We ran r2SCAN on TcRa₂F₈ (No. 12) and found that its other spins edge below the valence band top is 1.50 eV and its other spins edge above the conduction band bottom is 1.13 eV.
We ran r2SCAN on Zn₃Pt₁₂Fe (No. 123) and found that its bulk modulus is 238 GPa.
We ran r2SCAN on BiY₃O₆ (No. 36) and found that its calculated band gap is 2.14 eV.
When AlCo₅Mg₂B₂ (No. 127) is calculated with r2SCAN, the reflectance (450 nm) is 46 %, the reflectance (550 nm) is 47 %, the reflectance (633 nm) is 50 % and the reflectance (650 nm) is 50 %.
When Ta₃Y₂Ge₄ (No. 14) is calculated with r2SCAN, the states at the Fermi level per eV per atom of its element (Y 4d) is 0.46, the states at the Fermi level per eV per atom of its element (Ta 5d) is 0.75, the states at the Fermi level per eV per atom of its element (Ge 4s) is 0.007 and the states at the Fermi level per eV per atom of its element (Ge 4p) is 0.11.
When InCuNiZr (No. 216) is calculated with r2SCAN, the plasma frequency is 3.49 eV, the rms Fermi velocity is 4.40 ×10⁵ m/s and the resistivity times mean free path is 18.2 ×10⁻¹⁶ Ω m².
When RhGdLiSb (No. 216) is calculated with r2SCAN, the electrons per atom (filled shells, Sb 5s) is 1.5, the band centre from the valence band top (filled shells, Sb 5s) is -9.95 eV, the electrons per atom (filled shells, Sb 5p) is 3.7 and the band centre from the valence band top (filled shells, Sb 5p) is -3.35 eV.
When K₂Np₃O₁₄Te₂ (No. 2) is calculated with r²SCAN shifted to the HSE06 gap, the refractive index at long wavelengths is 1.90, the electronic permittivity is 3.63, the refractive index at 589 nm is 1.95, the birefringence at long wavelengths is 0.114, the birefringence at 589 nm is 0.130 and the Abbe number is 26.
When Fr3Br2Cl (P-3m1) is calculated with r²SCAN+rVV10, the mean Bader charge (Fr) is 0.85 e, the mean Bader charge (Br) is -0.84 e and the mean Bader charge (Cl) is -0.87 e.
When BiTb₃Na₄S₈ (No. 166) is calculated with r2SCAN, the electron effective mass is 0.70 m_e.
When C28H26N2O4Ti (C2) is calculated with r²SCAN+rVV10, the volume is 9.3 Å³/atom.
We ran r²SCAN+rVV10 on Rb3ScBi2 (Ibam) and found that its mean Bader charge (Rb) is 0.72 e, its mean Bader charge (Sc) is 1.50 e and its mean Bader charge (Bi) is -1.83 e.
We ran r²SCAN+rVV10 on InMnBa₂Se₅ (No. 36) and found that its volume is 28.3 Å³/atom.
We ran r2SCAN on Mg₂Ca₂As₃ (No. 12) and found that its electrons per atom (filled shells, As 4s) is 1.8, its band centre from the valence band top (filled shells, As 4s) is -10.47 eV, its electrons per atom (filled shells, As 4p) is 4.8 and its band centre from the valence band top (filled shells, As 4p) is -2.35 eV.
We ran r2SCAN on Ni₃YP₂ (No. 12) and found that its states at the Fermi level is 0.67 per eV per atom.
When NpAc₂Tl₃Te₆ (No. 12) is calculated with r²SCAN+rVV10, the magnetic moment is 0.33 μB/atom.
We ran r²SCAN+rVV10 on Ba₃SiS₅ (No. 140) and found that its nearest neighbours (Si–S) is 2.11 Å and its nearest neighbours (Ba–S) is 3.11 Å.
We ran r²SCAN+rVV10 on Y4CuAt5 (C2/m) and found that its electrons per atom (filled shells, Y 4d) is 2.1, its band centre from the Fermi level (filled shells, Y 4d) is -2.36 eV, its electrons per atom (filled shells, Cu 3d) is 9.6, its band centre from the Fermi level (filled shells, Cu 3d) is -3.65 eV, its electrons per atom (filled shells, At 6p) is 5.3 and its band centre from the Fermi level (filled shells, At 6p) is -4.34 eV.
When C₄H₁₂CaO₁₀ (No. 2) is calculated with r²SCAN+rVV10 shifted to the HSE06 gap, the refractive index at 589 nm (at 36° from c) is 1.50, the refractive index at 589 nm (at 51° from a) is 1.59 and the refractive index at 589 nm (nearly perpendicular to the ac plane) is 1.62.
When NbCuF₆ (No. 225) is calculated with r2SCAN, the electron effective mass is 11.00 m_e.
We ran r2SCAN on Y₈Se (No. 189) and found that its electrons outside the atoms per formula unit is 0.38.
When PaTmN₂Se (No. 107) is calculated with r2SCAN, the electron density of states mass is 1.5 m_e, the effective density of conduction states at 300 K is 4.7e+19 per cm³, the distance to the next conduction band is 0.20 eV, the hole mass is 0.68 m_e, the hole density of states mass is 1.7 m_e and the effective density of valence states at 300 K is 5.5e+19 per cm³.
We ran HSE06 on LaNdCu2O4 (P-3m1) (remark: 4f levels left out) and found that its calculated band gap is 3.78 eV.
We ran HSE06 on AgRaLiAs₂ (No. 119) and found that its calculated band gap is 0.00 eV.
We ran r²SCAN+U shifted to the HSE06 gap on CaMg30VO32 (P4/mmm) and found that its refractive index at long wavelengths is 1.72, its electronic permittivity is 2.95, its refractive index at 589 nm is 1.74, its birefringence at long wavelengths is 0.001, its birefringence at 589 nm is 0.001 and its Abbe number is 60.
We ran r2SCAN on AlGa₂Pt₄Sr (No. 166) and found that its states at Fermi level with spin-orbit coupling is 0.43 per eV per atom.
When Zn₃PdIr₂Zr₃ (No. 189) is calculated with r2SCAN (remark: metallic, and in good metals electrons carry most of the heat), the bulk over shear modulus is 3.39, the longitudinal sound speed is 4.59 km/s, the transverse sound speed is 2.11 km/s, the mean sound speed is 2.38 km/s, the Debye temperature is 275 K and the minimum lattice thermal conductivity is 0.74 W/(m K).
We ran r2SCAN on AlAuY (No. 189) and found that its states at the Fermi level is 0.52 per eV per atom.
When Cr₄Ge₂CN (No. 164) is calculated with r2SCAN, the formation energy is -0.20 eV/atom.
We ran HSE06 on Li3Cd2IrO6 (C2/m) and found that its calculated least direct gap is 0.77 eV.
When PdCu2AgAu (C2/m) is calculated with r2SCAN, the interband ε2 (0.5 eV) is 57, the interband ε2 (0.75 eV) is 18, the interband ε2 (1 eV) is 9.2, the interband ε2 (1.25 eV) is 10, the interband ε2 (1.5 eV) is 13 and the interband ε2 (2 eV) is 12.
We ran r2SCAN on Zn₈AuPd₃ (No. 12) and found that its absorption of a small sphere in water (400 to 700 nm) is 22 μm²/μm³ and its absorption of a small sphere in water (700 to 1350 nm) is 4.6 μm²/μm³.